First-principles data

wurtzite AlN with Zn on 12.5% of the cation sites and Zr on 12.5% of the cation sites (stress-free, one quasi-random Al36Zn6Zr6N48 cell, uniform polarization reversal through the layered hexagonal structure) was studied in DFT (LDA) (remark: not checked against measurements), where its energy barrier to polarisation reversal, ΔEb equals 136.5 meV per formula unit, its E_reversed − E_initial (dopants fixed in place) equals -8.0 meV per formula unit and its half the switched polarization along c equals 120.8 μC/cm2.
Within PBE0-D3(BJ)/SMD//B3LYP-D4, the aqueous cleavage of the Ti-N bond of Ti(OH)3-NHTi(OH)3 (a cluster model of the oxidised surface of a nitride of Ti) by acetic acid (3 further explicit waters, etchant at 1 mol/L, a path on which the metal first binds the new group) (remark: this method missed its lab check; includes the metal's uptake of water; the metal may hold too few waters; forms with a further bridge, which can be much lower, were left out) is found to have a free energy of the pre-reaction complex with respect to the isolated reactants at 25 °C of -18.2 kJ mol⁻¹, a Gibbs free energy change at 25 °C from the separated reactants to transition state 1 (Ti-O bond-forming step) of -5.4 kJ mol⁻¹, a relative Gibbs energy ΔG of the intermediate (bond uncleaved, incoming non-water group bound to the metal, 25 °C, separated reactants as zero) of -22.7 kJ mol⁻¹, a Gibbs free energy of TS2 (Ti–N bond cleavage) relative to the separated reactants at 25 °C of -2.5 kJ mol⁻¹ and a relative free energy of the product complex (PC) at 25 °C, with the sum of the isolated reactants set to zero of -72.5 kJ mol⁻¹.
C2H4 adsorbed on bare Ta(110) (coverage 0.81 per nm², reacted: split into C2H2 (on Ta) and 2 × H (on Ta), 2 C-H bonds opened) was studied in RPBE (remark: the same calculation in r2SCAN+rVV10 missed its lab check; other products may be lower), where its reactive adsorption energy from the gas (negative if exothermic) equals -3.23 eV.
Within PBE0-D3(BJ), the gas-phase reaction MoI4 + NH3 → MoI3(NH2) + HI is found to have a magnitude of the imaginary vibrational frequency at the first-order saddle point of 572 cm⁻¹, a breaking N-H bond length in the transition state of 1.409 angstrom, a breaking Mo-I bond length in the transition state of 4.473 angstrom, a r‡(I···H), forming of 1.802 angstrom and a r‡(Mo···N), forming of 1.982 angstrom.